[MACE-MPA-0 (machine-learned potential)] Cd2 Hg3 Te5 in Imm2, (100) surface, 6.9 Å slab: surface energy = 0.13 J/m2
[r2SCAN+rVV10] Cl3 Cr1 Rb1 in P-1, neutral chlorine interstitial, pure-element reservoirs, 30-atom supercell (remark: not the ground state; doubtful: it includes the strain energy of another functional's geometry): formation energy = -1.41 eV
[DFT (PBEsol)] MoFeRh14 in P4/mmm, neutral Fe-on-Rh antisite (site 4 of 5), 32-atom cell (remark: doubtful): net spin moment of the cell = 7.66 μB
[hybrid DFT (HSE06)] Ga1 Mo1 O3 in C2/c (remark: not the ground state): magnetic moment = 0.60 μB/atom
[DFT (r2SCAN)] Ba2 Ge1 Ni2 Si3 in Pm: volume = 20.7 Å³/atom
[PET-MAD-S 1.6 (machine-learned potential)] RhCu3Ga3 in P63/m, (0001) surface, 6.2 Å film: surface energy = 1.22 J/m2
[hybrid DFT (HSE06)] Ag3 Sb1 Se3 in R-3: calculated widest gap near the Fermi level = 1.073 eV, calculated gap between filled and empty levels = 1.073 eV
[DFT (r2SCAN)] Zr2B in C2/m: calculated band gap = 0.00 eV